Task: estimate the optB88-vdW//rev-vdW-DF2 result for Ir(C$_2$H$_5$)(CO)$_3$(a) → Ir(C$_2$H$_4$)(CO)$_3$(a) + H(a) on IrAl(110)-Al/Ir (remark: this method puts whole depositions too far uphill).
Answer: reaction energy with each species adsorbed separately -0.25 eV

Q: What does transition-state theory on r2SCAN+rVV10 give for the reaction PH2* → PH* + H* (decomposition of an adsorbed fragment; the group's H moves to a surface Si atom that is two bonds from its site, and its P atom bonds to a surface Si atom that is bonded to its site) at the two atoms of one dimer (Si-PH2 and Si-H) on otherwise clean Si(001)-2×1 with one P atom replacing the atom at the nearest equivalent top site not bonded to the site (2.36 nm² cell) (remark: this method missed its lab check on barriers; a bare dimer is flat rather than buckled in some state; a structure isn't fully relaxed; its electronic state is in doubt)?
A: The log10 of the rate constant in s⁻¹ at 400 °C is 6.6, the log10 of the rate constant in s⁻¹ at 600 °C is 8.0, the log10 of the rate constant in s⁻¹ at 800 °C is 8.8 and the log10 of the rate constant in s⁻¹ at 1000 °C is 9.4.

Q: What does r2SCAN with half a core hole give for an O atom (of a hydroxyl; neighbours Ga at 1.86 Å (which has 4 O), Ga at 1.96 Å (5 O); H at 0.994 Å; 0.99 Å from the defect) at interstitial H (charge +1; as a hydroxyl; nearest metals Ga at 2.4 Å, Ga at 2.5 Å, Ga at 2.6 Å, Ga at 2.7 Å and Ga at 3.2 Å) in amorphous Ga$_2$O$_3$ (a-Ga$_2$O$_3$) (1 eV broadening, energy scale calibrated to ZnO's measured peak) (remark: not checked against measurements; a learned potential made the glass)?
A: The O K-edge XANES peak height (absolute cross section, peak 1 of 2) is 0.93 Mb and the O K-edge XAS intensity at the top of peak 2 of 2 (as a cross section) is 1.22 Mb.

Task: estimate the HSE06 (relaxed in HSE06) result for F on O's site in amorphous In-Ga-Zn oxide (In:Ga:Zn = 4:2:3) (at an O site originally bonded to Ga at 1.89 Å, Ga at 1.92 Å, In at 2.29 Å, In at 2.30 Å) (remark: a learned potential made the glass; not checked against measurements; one site in one model).
Answer: (+/−) level's depth below the conduction band minimum -1.03 eV

Task: estimate the HSE06+rVV10 on r2SCAN+rVV10 geometries result for one Mo atom on free-standing pristine monolayer GaS (remark: not checked against measurements; the top is a crossing of two electronic states; a trap on the path costs more to leave; the highest hop lies on one face, not in the crossing; assumes that the spin changes freely).
Answer: permeation barrier across the sheet, referenced to the landing site 0.32 eV

Q: What does rev-vdW-DF2//r2SCAN+rVV10 give for the reaction Cl* + H* → HCl(g) (recombinative desorption; both atoms leave one Si atom) with both atoms from the first of two neighbouring top atoms that aren't dimerised (SiH-Cl and GeH-H) on otherwise H-passivated Si(001)-2×1 surface (2.36 nm² cell) (remark: not checked against measurements)?
A: The E$_{rxn}$ to fully separated products is 2.10 eV, the reaction energy ΔE before by-product desorption, products adsorbed is 1.85 eV and the product desorption energy is 0.25 eV.

Q: What does harmonic transition-state theory on optB88-vdW//rev-vdW-DF2 give for the reaction Mo((CH3)3CN)2(N(CH3)2)2* → Mo((CH3)3CN)2(CH3NCH2)(N(CH3)2)* + H* on Mo(110) precovered with 3.4 C2H5 per nm² (1.75 nm² cell) (remark: the same calculation in rev-vdW-DF2 missed its lab check on clean surfaces' barriers; the layer rearranges into a higher form than its reference, and a lower one may exist; may be too fast, as any rise to the separated fragments isn't counted)?
A: The log10 k$_{fwd}$ (s⁻¹) at 200 °C is 8.6, the log10 k$_{fwd}$ (s⁻¹) at 300 °C is 9.4, the log10 k$_{fwd}$ (s⁻¹) at 400 °C is 10.0 and the log₁₀ of the reaction probability per gas-surface collision at 300 °C, without blocking by the layer is 0.0.

Q: What does scalar-relativistic PBE0 give for a pair of neutral Al and Ga atoms in vacuum (lowest electronic state found, relative to the separate atoms) (remark: not checked against measurements)?
A: The interaction potential at an internuclear distance of 1.8 Å is 1.568 eV, the interaction potential at an internuclear distance of 2 Å is -0.352 eV and the interaction potential at an internuclear distance of 2.2 Å is -1.171 eV.

Task: estimate the harmonic transition-state theory on rev-vdW-DF2 result for CCHCH$_2$CHC* + O* → CCHCHCHC* + OH* on Ir(111) (remark: this method missed its lab check on barriers; a much lower path may exist).
Answer: log10 of the forward reaction rate per site in s⁻¹ at unit coverages and 200 °C 0.9, log10 of the forward reaction rate per site in s⁻¹ at unit coverages and 300 °C 3.1, log10 of the forward reaction rate per site in s⁻¹ at unit coverages and 400 °C 4.6 and log10 of the reverse reaction rate per site in s⁻¹ at unit coverages and 300 °C 4.9

Q: What does PBE0-D3(BJ)//ωB97X-D3(BJ) give for gaseous W(NtBu) (name: (tert-butylimido)tungsten) (remark: the singlet is spin-contaminated, so the true gap is probably about twice this)?
A: The singlet–triplet splitting ΔE$_{ST}$ (singlet minus triplet, no ZPE) is 0.32 eV.

Task: estimate the RPBE result for a single Mo adatom on Rh(111) covered by one pseudomorphic Ru layer (remark: not checked against measurements; the added element's arrangement is assumed).
Answer: activation energy for adatom hopping along the easiest direction 0.455 eV

Task: estimate the LAK with a full core hole on r2SCAN geometries result for an O atom (neighbours Ga at 1.85 Å (which has 4 O), Zn at 1.93 Å (4 O), Zn at 1.99 Å (4 O), Zn at 2.13 Å (4 O)) in amorphous mixed oxide of indium, gallium and zinc in the atomic proportions 1:3:6 (defect-free, quenched sample 4, 1 eV broadening, energy scale calibrated to ZnO's measured peak) (remark: not checked against measurements; a learned potential made the glass).
Answer: O K-edge XANES peak height (absolute cross section, peak 1 of 2) 1.39 Mb and O K-edge XAS intensity at the top of peak 2 of 2 (as a cross section) 1.02 Mb

Q: What does PBEsol give for the band of the Hf-Cl stretch of Cl bonded to Ge and Hf (one mode per cell) at the reacting site after the step HfCl4 → HfCl3* + Cl* on clean germanium (100) surface with p(2×2) dimer buckling (1.3 nm² cell) (remark: not checked against measurements; the product may have lower forms)?
A: The infrared band strength per cell for out-of-plane polarisation is 0.6 km/mol.

Q: What does scalar-relativistic LDA give for a pair of neutral I and Ir atoms in vacuum (lowest electronic state found, relative to the separate atoms) (remark: not checked against measurements)?
A: The interaction potential at an internuclear distance of 0.9 Å is 507.0 eV, the interaction potential at an internuclear distance of 1 Å is 319.7 eV and the interaction potential at an internuclear distance of 1.1 Å is 203.8 eV.

Q: What does LAK ΔSCF on r2SCAN geometries give for an O atom (neighbours Ga at 1.84 Å (which has 4 O), Ga at 1.88 Å (4 O), Zn at 2.06 Å (4 O), Zn at 2.44 Å (4 O)) in amorphous mixed oxide of indium, gallium and zinc in the atomic proportions 1:1:2 (defect-free, quenched sample 5) (remark: not checked against measurements; a learned potential made the glass)?
A: The O 1s BE shift vs. mean O BE of the defect-free film is 0.82 eV.

Q: What does r2SCAN+rVV10 give for the reaction O-H* + SiH3(nBu) → O-SiH2(nBu)* + H2 (SiH3(nBu) = butylsilane) on OH-terminated amorphous Al$_2$O$_3$ (7.2 OH nm⁻²) (1.11 nm² cell) (remark: one patch of a glass that a learned potential made; the slab has a lower form)?
A: The H-H separation at the saddle point (bond formed in the reaction) is 1.00 Å, the d$_{TS}$(Si–O) of the bond formed in the reaction is 1.66 Å, the O–H separation at the saddle point for the bond that breaks is 1.22 Å, the Si–H separation at the saddle point for the bond that breaks is 1.72 Å, the minimum possible magnitude of the transition state's imaginary frequency is 457 cm^-1 and the zero-point vibrational energy (ZPVE) correction to the transition-state energy vs separated reactants is -0.02 eV.

Q: What does HSE06 on r2SCAN+rVV10 geometries give for N-doped Pca2₁ Hf$_{0.5}$Zr$_{0.5}$O$_2$ with N substituting on 3.12% of the anion sublattice and compensating O vacancies on 1.56% of O sites (stress-free, one quasi-random Hf16Zr16O61N2 cell, uniform polarization reversal through the tetragonal structure) (remark: not checked against measurements)?
A: The polarization switching barrier is 49.3 meV per formula unit.

Task: estimate the DD-PBE0 result for one F atom replacing one O atom in amorphous Ga-Zn oxide (Ga:Zn atomic ratio 1:1) (at an O site originally bonded to Ga at 1.84 Å, Ga at 1.86 Å, Zn at 1.94 Å) (remark: a learned potential made the glass; not checked against measurements; one site in one model).
Answer: (+/−) level's depth below the conduction band minimum 0.11 eV

Q: What does rev-vdW-DF2 on r2SCAN+rVV10 geometries give for Ni adatom (single atom) on defect-free freestanding graphene (remark: the same calculation in r2SCAN+rVV10 missed its lab check)?
A: The adsorption energy at the most stable site, relative to the isolated atom (positive = bound) is 1.51 eV and the penetration transition-state energy vs. free atom is 6.68 eV.

Q: What does RPBE + a Boltzmann size-effect model give for CsCl-type OsAl (averaged over orientations, single crystal with fully diffuse surfaces) (remark: not checked against measurements; its bulk resistivity comes from a calculation that missed its lab check)?
A: The electrical resistivity as a 5 nm thin film at 295 K is 12.7 micro-ohm cm, the electrical resistivity as a 10 nm thin film at 295 K is 9.84 micro-ohm cm, the electrical resistivity as a 20 nm thin film at 295 K is 8.33 micro-ohm cm and the electrical resistivity as a 50 nm thin film at 295 K is 7.48 micro-ohm cm.

Task: estimate the HSE06 on r2SCAN geometries result for an In atom (with a share of the trapped electrons; neighbours O at 2.11, 2.20, 2.28 and 2.28 Å; nearest metal In at 2.91 Å; 2.24 Å from the defect) at an O vacancy (charge 0; the missing O was bonded to 4 In; nearest metals In at 1.9 Å, In at 2.2 Å, In at 2.6 Å, In at 2.7 Å and Zn at 3.2 Å) in amorphous mixed oxide of indium, gallium and zinc in the atomic proportions 2:1:1 (remark: such values missed their lab check, which had only other elements; a learned potential made the glass).
Answer: quadrupole coupling constant C_Q of ¹¹⁵In -207 MHz and electric field gradient asymmetry parameter 0.35

Q: What does r2SCAN give for ZrO$_2$:Si (6.25 cat%) in the monoclinic P21/c phase (clamped to the polar phase's (111) plane at -1% biaxial strain, in its own lowest orientation, one quasi-random Zr30Si2O64 cell) (remark: not checked against measurements; the monoclinic phase is strongly distorted; linear only in small fields)?
A: The one third of the trace of the static dielectric tensor at fixed strain is 24.3, the ε$_{zz}$(0) at fixed strain, z along the film normal, long axis ≈55° and twofold axis ≈55° from z, z within its acute angle is 21.6, the smallest principal component of the clamped static dielectric tensor is 17.3, the intermediate principal value of the clamped static dielectric tensor is 23.7 and the largest principal low-frequency dielectric constant, clamped (fixed strain) is 31.8.

Task: estimate the PBEsol ΔSCF on r2SCAN+rVV10 geometries result for a Hf atom (in Br4Hf; bonded to 4 Br, and to 4 W of the surface) of reacted HfBr4 (split into Br2Hf (on W) and 2 × Br (on W)) on bare W(110) slab (coverage 0.88 per nm²) (remark: its lab check passed, but had no case like this; its calibration, in a metal, may not carry over; other products may be lower; less sure for a transition metal in a compound).
Answer: binding energy of the Hf 4f7/2 photoemission line (zero at the Fermi level, calibrated using one measured line) 14.99 eV

Task: estimate the LAK on r2SCAN geometries result for an O atom (bonded to 3 Zn; 3.77 Å from the defect) at interstitial H (charge -1; as a hydroxyl; nearest metals Zn at 2.5 Å, Zn at 2.5 Å, In at 2.5 Å, Zn at 2.6 Å and Zn at 2.8 Å) in amorphous In-Zn oxide (In:Zn = 1:2) (remark: such values missed their lab check; a learned potential made the glass; metals trap two of the electrons, and in HSE06 such forms are almost never as stable as charge +1; the sign means little, as η is near 1).
Answer: ¹⁷O NMR quadrupolar coupling parameter C_Q 2.90 MHz

Q: What does r2SCAN-D4/SMD//B3LYP-D4 give for the aqueous oxidation of the Si-P bond of SiH2(OH)-PH2 (a cluster model of phosphorus-doped silicon) by H2O2 (3 further explicit waters, etchant at 1 mol/L, multistep oxidation) (remark: this method missed its lab check)?
A: The Gibbs energy change ΔG for forming the prereaction complex from the separated reactants at 25 °C is 19.8 kJ/mol, the Gibbs energy change from the separated reactants to the first intermediate (adduct) at 25 °C is 60.9 kJ/mol, the Gibbs energy ΔG of transition state 2 (transfer of hydrogen) relative to the infinitely separated reactants at 25 °C is 69.3 kJ/mol, the Gibbs free energy change from the separated reactants to the second intermediate, an adduct, at 25 °C is 42.1 kJ/mol, the Gibbs energy of the third transition state relative to the separated reactants (P-O forms, Si-P breaks, O-O breaks and 2 H transfers, 25 °C) is 52.8 kJ/mol and the Gibbs free energy of the product complex relative to the separated reactants at 25 °C is -404.2 kJ/mol.

Task: estimate the B2GP-PLYP-D3(BJ)//ωB97X-D3(BJ) result for electron-impact cracking of HfCl$_4$(PH$_3$) gas to HfCl$_3$(PH$_3$)⁺ + Cl + 2e⁻ (remark: not checked against measurements).
Answer: 0 K thermochemical limit for the reaction 11.18 eV

Task: estimate the r2SCAN+rVV10//rev-vdW-DF2 result for the reaction ScBr3* + H* → ScBr2* + HBr* on Al/Sc-terminated Al3Sc(111) (remark: the same calculation in rev-vdW-DF2 missed its lab check; no saddle, and the path may rise further; the top lies below the separated reactants or products).
Answer: maximum energy along the proposed reaction path, relative to the separately adsorbed reactants 2.59 eV

Task: estimate the ωB97M-V/SMD//B3LYP-D4 result for the intermediate in the aqueous cleavage of the Si-N bond of Si(OPO(OH)2)(OH)2-NHSiH3 (a cluster model of nitride in phosphoric acid) by HF (3 further explicit waters, etchant at 1 mol/L, associative path; at this point: adduct).
Answer: Si(central)–N(leaving) Wiberg index 0.44, intrinsic atomic orbital (IAO) charge on the Si center 1.91 e, IAO atomic charge on the departing N atom -0.95 e and Wiberg bond order of the new Si–F bond 0.50

Q: What does RPBE//rev-vdW-DF2 give for Mo(cyclo[CCHCHCHCH])Cp adsorbed on Si-terminated hexagonal MoSi2(10-11) (remark: the same calculation in rev-vdW-DF2 missed its lab check)?
A: The formation energy relative to Mo(s), CH$_4$(g) and H$_2$(g) is 12.47 eV.

Q: What does ωB97M-V//ωB97X-D3(BJ) give for gaseous MoO(OH)⁻ (triplet, anion of: hydroxooxomolybdenum)?
A: The electronic energy of the quintet relative to the triplet is 0.47 eV.

Task: estimate the RPBE ΔSCF on r2SCAN+rVV10 geometries result for an In atom (bonded to 3 C, and to O of the surface) of intact adsorbed InMe3 on O-terminated TiN(111) (1 ML of O on the sites of the next N layer, with H on one third of the O atoms) (coverage 1.08 per nm²) (remark: not checked against measurements; an idealized termination; the hole is probably overscreened in this small cell).
Answer: core-level In 3d5/2 binding-energy shift (relative to In bonded to 3 C in gaseous InMe3, after adding the adsorbate-free surface's work function) -2.68 eV

Task: estimate the RPBE + transition-state theory with r2SCAN vibrations result for Al$_5$Mo (R$\bar{3}$c) (0.2 at.% excess Mo) (remark: the same calculation in r2SCAN missed its lab check on diffusion in compounds; a lower path may exist).
Answer: local Arrhenius slope −k$_B$ ∂ln D/∂(1/T) at 300 °C for net-transport, non-tracer D of whole formula units along c 2.42 eV, log10 D$_c$ of whole formula units (D$_c$ in cm²/s, net transport along c, not tracer) at 100 °C -35.5, log10 D$_c$ of whole formula units (D$_c$ in cm²/s, net transport along c, not tracer) at 300 °C -24.1 and log10 D$_c$ of whole formula units (D$_c$ in cm²/s, net transport along c, not tracer) at 400 °C -20.9